HSE06 ΔSCF on r2SCAN geometries run on alpha-quartz silicon dioxide, C–P complex (C(Si)–P(Si)), charge +1, atom: O with 1 P at 1.47 Å, 1.5 Å from the defect (remark: such values missed their lab check) finished: O 1s core-electron binding energy shift (ΔCEBE) relative to the pristine lattice = -0.67 eV
r2SCAN ΔSCF run on amorphous oxide with a metal composition of In:Ga:Zn = 4:1:1, O atom (neighbours Ga at 1.87 Å (which has 5 O), In at 2.08 Å (6 O), In at 2.14 Å (5 O); 2.56 Å from the defect) at an O vacancy (charge 0; the missing O was bonded to 3 In and 1 Zn; nearest metals In at 1.7 Å, In at 2.1 Å, Zn at 2.3 Å, In at 2.4 Å and Zn at 3.3 Å) (remark: not checked against measurements; a learned potential made the glass; it may ionize in a larger cell) finished: XPS chemical shift ΔE_b of the O 1s level relative to its mean in the defect-free film = 0.27 eV
HSE06 ΔSCF on r2SCAN+rVV10 geometries run on Si(100)(2×1) with 0.5 ML OH and 0.5 ML H paired on each dimer, with OH confined to one side of the row, O atom (bonded to 2 Si of the surface) of reacted RuO4 (split into O2Ru (on Si) and 2 × O (on Si)), at a coverage of 0.85/nm² (remark: not checked against measurements; other products may be lower) finished: ΔBE(O 1s) vs. O bonded to Ru in RuO₄(g) = -3.81 eV
r2SCAN ΔSCF on r2SCAN+rVV10 geometries run on monoclinic HfO₂ (1̄11) surface after fluorination (18.3 × 10¹⁴ F atoms/cm²), O atom (bonded to H and C; donating an H bond to F) of intact adsorbed acetic acid, at a coverage of 0.76/nm² (remark: not checked against measurements; the surface is metastable, as it has a lower form; a bond of the surface opens) finished: ΔE_B(O 1s) referenced to gas-phase AcOH (O bonded to H and C) = 0.53 eV, initial-state part of the O 1s shift (relative to O bonded to H and C in gaseous AcOH) = 1.93 eV, final-state (screening) part of the O 1s shift (relative to O bonded to H and C in gaseous AcOH) = -1.40 eV
LAK ΔSCF on r2SCAN geometries run on amorphous Ga-Zn oxide (Ga:Zn = 2:1), hydroxyl's O at interstitial H (charge +1) (remark: a learned potential made the glass; without the cell's charged background, about 0.2 eV higher per unit of positive charge; some sites include a lasting rearrangement of the glass) finished: O 1s XPS binding-energy shift from the element's mean in the defect-free film (6-site average) = 1.39 eV, shift in O 1s core-electron binding energy (ΔCEBE) from the O average of the film without defects, minimum of 6 sites = 1.04 eV, O 1s core-level shift (CLS) from the mean O 1s BE of the defect-free film, maximum across 6 sites = 1.89 eV
r2SCAN ΔSCF run on α-aluminium oxide [R3̄c], Ge–vacancy complex (Ge(Al)–V(O)), charge +1, atom: O with 3 Al at 1.87 to 1.98 Å and 1 Ge at 1.91 Å, 1.9 Å from the defect (remark: such values missed their lab check) finished: O 1s core-electron binding energy shift (ΔCEBE) relative to the pristine lattice = 0.41 eV, O 1s initial-state CLS vs. defect-free bulk = 0.89 eV, final-state relaxation contribution to the O 1s BE shift from the perfect-lattice value = -0.48 eV
r2SCAN ΔSCF on HSE06 geometries run on HfO2/SiO2 on Si(001) (model 2), O atom (bonded to 2 Si at 1.60 to 1.68 Å with an angle of 146°; 3.0 Å from the defect's centre; 1.0 Å into the amorphous SiO2 from the Si/SiO2 interface at the channel's upper face) at a Si dangling bond (backed by three Si) (charge -1; 0.4 Å into the Si from the Si/SiO2 interface at the channel's upper face) in a stack (remark: atoms' shifts narrowly missed their lab check; one small model of the interface) finished: O 1s BE shift vs. the mean BE inside defect-free a-SiO₂ on the channel's top surface = -1.44 eV
PBEsol ΔSCF on r2SCAN geometries run on monoclinic HfO2(010) between W(110) electrodes with 5.6 more O per nm², O atom (bonded to 4 Hf at 2.12 to 2.39 Å; 3.5 Å from the defect's centre; 4.1 Å into the monoclinic HfO2(010) from the electrode's outer plane) at N on O's site (1.7 Å into the monoclinic HfO2(010) from the electrode's outer plane) in a stack (remark: atoms' shifts narrowly missed their lab check; one small model of the interface) finished: ΔE_B(O 1s) relative to the same atom in the defect-free system = -0.11 eV, initial-state part of the defect-induced O 1s BE shift (same atom, with vs. without the defect) = -0.08 eV, final-state term of ΔE_B(O 1s) relative to the same atom in the defect-free model = -0.03 eV
r2SCAN ΔSCF on HSE06 geometries run on monoclinic HfO2(001) on amorphous SiO2, O atom (bonded to 4 Hf at 2.10 to 2.45 Å; 2.4 Å from the defect's centre; 2.5 Å into the monoclinic HfO2 from the interface) at an O vacancy (charge +1; spin moment 1 μB; 1.5 Å into the monoclinic HfO2 from the interface) in a stack (remark: atoms' shifts narrowly missed their lab check; one small model of the interface; the mean of any spin-split line) finished: O 1s core-level shift (CLS) referenced to the mean binding energy within the m-HfO₂ in the absence of the defect = 0.76 eV
r2SCAN ΔSCF on r2SCAN+rVV10 geometries run on bare RuAl (110) substrate, O atom (bonded to C, and to Ru of the surface; one of 2 alike) of intact adsorbed CoCp(CO)2, at a coverage of 1.00/nm² (remark: not checked against measurements) finished: core-level O 1s binding-energy shift (relative to O bonded to C in gaseous CoCp(CO)2, after adding the adsorbate-free surface's work function) = -3.44 eV, initial-state part of the O 1s shift (relative to O bonded to C in gaseous CoCp(CO)2, after adding the adsorbate-free surface's work function) = -0.24 eV, final-state (screening) part of the O 1s shift (relative to O bonded to C in gaseous CoCp(CO)2, after adding the adsorbate-free surface's work function) = -3.20 eV
r2SCAN ΔSCF on HSE06 geometries run on SiO₂/Si(001) (model 2), O atom (bonded to 2 Si at 1.64 Å with an angle of 158°; 3.9 Å from the defect's centre; 2.5 Å into the amorphous SiO2 from the interface) at a regular Si-Si bond with added H and OH (charge 0; 0.6 Å into the Si from the interface) in a stack (remark: atoms' shifts narrowly missed their lab check; one small model of the interface) finished: O 1s XPS peak shift toward higher binding energy from the average position inside the amorphous SiO₂ before the defect is introduced = 0.22 eV
PBEsol ΔSCF on r2SCAN geometries run on amorphous HfO₂ capacitor with TiN(001) electrodes and 5.2 excess O atoms per nm², O atom (bonded to 1 H at 0.97 Å, 1 Ti at 2.20 Å and 2 Hf at 2.33 to 2.35 Å; bonded to the added H; 2.1 Å into the amorphous HfO2 from the electrode's outer plane) at H on O's site (2.6 Å into the amorphous HfO2 from the electrode's outer plane) in a stack (remark: atoms' shifts narrowly missed their lab check; one small model of the interface; the stack has a lower, rebuilt form; atoms move off their sites; the shift's zero is unsure by a few tenths of an eV) finished: O 1s CLS vs. the mean BE 3–5.5 Å from the metal in defect-free a-HfO₂ = 1.65 eV, initial-state component of the O 1s CLS vs. the mean line in defect-free a-HfO₂ at 3–5.5 Å from the metal = 1.32 eV, final-state (screening) contribution to the O 1s binding-energy shift with respect to the mean peak position 3–5.5 Å from the metal in amorphous HfO₂ without the defect = 0.33 eV
RPBE ΔSCF on r2SCAN+rVV10 geometries run on (111)-oriented CoSi₂ with a bare surface ending in the atomic planes Si, Co, Si, O atom (bonded to H and C, and to Si of the surface) of intact adsorbed MeOH, at a coverage of 0.91/nm² (remark: not checked against measurements) finished: core-level O 1s binding-energy shift (relative to O bonded to H and C in gaseous MeOH, after adding the adsorbate-free surface's work function) = 0.13 eV
r2SCAN ΔSCF run on amorphous HfO₂ layer between (001)-oriented TaN electrodes, O atom (bonded to 3 Hf at 1.99 to 2.52 Å; 4.1 Å into the amorphous HfO2 from the electrode's outer plane) in a stack (remark: atoms' shifts narrowly missed their lab check; one small model of the interface; the shift's zero is unsure by a few tenths of an eV) finished: ΔBE(O 1s) vs. the mean in amorphous HfO₂ at 3–5.5 Å from the metal = -0.28 eV
HSE06 ΔSCF run on SiO₂ on Si₀.₇₅Ge₀.₂₅(001) biaxially strained to the Si lattice constant, O atom (bonded to 1 H at 0.96 Å and 1 Si at 1.61 Å with an angle of 121°; 5.3 Å into the amorphous SiO2 from the interface) in a stack (remark: atoms' shifts narrowly missed their lab check; one small model of the interface; the alloy is an ordered stand-in) finished: oxygen 1s binding energy minus its average over the interior of the amorphous SiO₂ layer = -0.17 eV
PBEsol ΔSCF on r2SCAN geometries run on ordered Hf₀.₅Zr₀.₅O₂ [Pc], Y–vacancy complex (Y(Hf)–V(O)), polar orthorhombic phase, Hf and Zr in alternate (001) planes, charge +1, on the O site with 2 Hf at 2.04 to 2.13 Å and 1 Zr at 2.17 Å, atom: O with 2 Zr at 2.12 to 2.24 Å, 1 Hf at 2.17 Å and 1 Y at 2.27 Å, 2.3 Å from the defect (remark: such values missed their lab check) finished: O 1s binding energy shift with respect to the corresponding site in the pristine bulk = -0.14 eV, O 1s binding energy minus its site-averaged value in the defect-free lattice = 0.09 eV
r2SCAN ΔSCF run on hexagonal lanthanum(III) oxide [P3̄m1], substitutional Zn on the La site, charge -1, atom: O with 5 La at 2.42 to 2.81 Å, 3.5 Å from the defect (remark: such values missed their lab check) finished: O 1s binding energy shift with respect to the corresponding site in the pristine bulk = -0.34 eV, O 1s binding energy minus its site-averaged value in the defect-free lattice = -0.60 eV, O 1s BE shift due to initial-state effects, relative to the same lattice site in the pristine bulk = -0.40 eV, ΔE_B(O 1s) due to final-state effects (vs. the same site in the pristine host) = 0.06 eV
r2SCAN ΔSCF run on amorphous oxide with a metal composition of In:Ga:Zn = 2:1:1, O atom (neighbours Ga at 1.82 Å (which has 4 O), Zn at 1.88 Å (4 O), Zn at 2.01 Å (4 O), Ga at 2.22 Å (5 O); 3.53 Å from the defect) at an O vacancy (charge +2; the missing O was bonded to 2 In and 2 Zn; nearest metals Zn at 1.8 Å, Zn at 2.1 Å, In at 2.3 Å, In at 2.7 Å and Ga at 3.3 Å) (remark: not checked against measurements; a learned potential made the glass; includes a lasting rearrangement of the glass; without the cell's charged background, about 0.2 eV higher per unit of positive charge) finished: XPS chemical shift ΔE_b of the O 1s level relative to its mean in the defect-free film = 0.37 eV
PBEsol ΔSCF on r2SCAN geometries run on sinoite (disilicon dinitride oxide), O-site vacancy, charge -2, atom: O with 2 Si at 1.63 to 1.67 Å, 3.6 Å from the defect (remark: such values missed their lab check; less sure, as charge may have moved towards the hole) finished: O 1s core-electron binding energy shift (ΔCEBE) relative to the pristine lattice = -1.97 eV
PBEsol ΔSCF on r2SCAN geometries run on a-HfO₂ and a-SiO₂ between two TiN(001) electrodes (+1.7 O/nm²), O atom (bonded to 3 Hf at 2.05 to 2.25 Å; 2.8 Å from the defect's centre; 4.3 Å into the amorphous HfO2 from the electrode's outer plane) at N on O's site (2.0 Å into the amorphous HfO2 from the electrode's outer plane) in a stack (remark: atoms' shifts narrowly missed their lab check; one small model of the interface) finished: ΔE_B(O 1s) relative to the same atom in the defect-free system = -0.15 eV, initial-state part of the defect-induced O 1s BE shift (same atom, with vs. without the defect) = -0.12 eV, final-state term of ΔE_B(O 1s) relative to the same atom in the defect-free model = -0.03 eV
r2SCAN ΔSCF run on amorphous In-Zn oxide (In:Zn = 2:1), O atom (neighbours Zn at 1.97 Å (which has 4 O), In at 2.20 Å (5 O), In at 2.27 Å (7 O), In at 2.37 Å (6 O); 2.76 Å from the defect) at an O vacancy (charge +2; the missing O was bonded to 3 In; nearest metals In at 2.1 Å, In at 2.6 Å, In at 3.4 Å, In at 3.5 Å and In at 3.5 Å) (remark: not checked against measurements; a learned potential made the glass; without the cell's charged background, about 0.2 eV higher per unit of positive charge) finished: XPS chemical shift ΔE_b of the O 1s level relative to its mean in the defect-free film = 0.11 eV
LAK ΔSCF on r2SCAN geometries run on amorphous oxide with a metal composition of In:Ga:Zn = 1:1:2, O atom (of those within 4 Å) whose 1s level changes most at interstitial H (charge -1) (remark: not checked against measurements; a learned potential made the glass; without the cell's charged background, about 0.2 eV higher per unit of positive charge; some sites include a lasting rearrangement of the glass; most sites probably have a lower form) finished: O 1s XPS binding-energy shift from the element's mean in the defect-free film (21-site average) = -0.19 eV, shift in O 1s core-electron binding energy (ΔCEBE) from the O average of the film without defects, minimum of 21 sites = -0.81 eV, O 1s core-level shift (CLS) from the mean O 1s BE of the defect-free film, maximum across 21 sites = 0.45 eV, site-averaged oxygen 1s core-electron binding energy shift (ΔCEBE) for the 5 sites bonded to 2 indium and 2 zinc atoms, relative to the oxygen mean in the defect-free film = -0.29 eV, average O 1s chemical shift for oxygen bonded to 1 In, 1 Ga and 2 Zn (4 sites, relative to the mean oxygen binding energy in the defect-free film) = 0.13 eV
r2SCAN ΔSCF run on amorphous InGaZnO₄ quenched at 3 K/ps, O atom (neighbours Ga at 1.81 Å (which has 4 O), Zn at 2.01 Å (4 O), In at 2.13 Å (5 O); 2.88 Å from the defect) at an O vacancy (charge 0; the missing O was bonded to 1 In and 2 Ga; nearest metals Ga at 1.5 Å, Ga at 1.7 Å, In at 2.4 Å, In at 3.2 Å and Ga at 3.6 Å) (remark: not checked against measurements; a learned potential made the glass) finished: XPS chemical shift ΔE_b of the O 1s level relative to its mean in the defect-free film = -0.10 eV
LAK ΔSCF on r2SCAN geometries run on In-Ga-O in the amorphous phase (In:Ga at. ratio 3:1), O atom (neighbours In at 2.13 Å (which has 5 O), In at 2.16 Å (6 O), In at 2.22 Å (5 O), In at 2.31 Å (6 O)), no defects, quench #3 (remark: not checked against measurements; a learned potential made the glass) finished: XPS chemical shift ΔE_b of the O 1s level relative to its mean in the defect-free film = 0.33 eV